Simulation summary

- amorphous Si₁₇.₂Al₁₄Y₇.₈O₄₈.₈N₁₂.₂: DFT-r2SCAN (remark: a learned potential made the glass) εs 9.85
- amorphous silicon-nitrogen-oxygen-hydrogen (30 at.% Si, 14 at.% N, 10 at.% O and 46 at.% H, mass density 1.978 g cm⁻³): DFT-r2SCAN (remark: a learned potential made the glass) εs 5.32
- amorphous germanium-selenium-sulfur (15 at.% Ge, 35 at.% Se and 50 at.% S): DFT-r2SCAN (remark: a learned potential made the glass) εs 6.17
- amorphous Si₂₂.₄Al₇.₈B₃.₆Y₁.₈O₆₄.₅: DFT-r2SCAN (remark: a learned potential made the glass) εs 4.61
- amorphous silicon-arsenic-selenium (37 at.% Si, 6 at.% As and 57 at.% Se): DFT-r2SCAN (remark: a learned potential made the glass) εs 7.43
- amorphous Zn₃₁.₂Ga₈.₆Sn₅.₄O₅₄.₉: DFT-r2SCAN (remark: a learned potential made the glass) εs 14.3
- amorphous Si₂₀.₈Al₁₅.₁O₆₄.₂: DFT-r2SCAN (remark: a learned potential made the glass) εs 4.77
- amorphous germanium-arsenic-tellurium-sulfur (24 at.% Ge, 15 at.% As, 29 at.% Te and 32 at.% S): DFT-r2SCAN (remark: a learned potential made the glass) εs 13.5